Calculated properties

## rhombohedral Ta9C5 (0001) (R-3m, No. 166)
PBEsol results
surface energy: 3.11 J/m²

## TlNbO3 (Fd-3m)
HSE06 results
magnetic moment: 0.00 μB per atom

## cubic K2Ge2O3 (100) (I213, No. 199)
r2SCAN results
surface energy: 0.50 J/m²

## monoclinic Si2TeS3 (C2, No. 5)
r2SCAN+rVV10, harmonic results
lowest optical phonon at Γ (negative if imaginary) by r2SCAN: 78 cm⁻¹
highest phonon at Γ without the LO shift by r2SCAN: 527 cm⁻¹
lowest phonon among the waves that double the cell (negative if imaginary) by r2SCAN: 31 cm⁻¹
most imaginary phonon (negative, or 0 if there is none) by r2SCAN: 0 cm⁻¹
top of the phonon spectrum by r2SCAN: 564 cm⁻¹
mean phonon frequency by r2SCAN: 268 cm⁻¹